When CaTaN2 (space group R-3m) is calculated with PBEsol, the shear modulus μ is 158 GPa and the E is 380 GPa.

We ran r2SCAN+rVV10 on Cs4Te3SeS2 (space group P1) and found that its shear modulus μ is 9 GPa and its E is 22 GPa.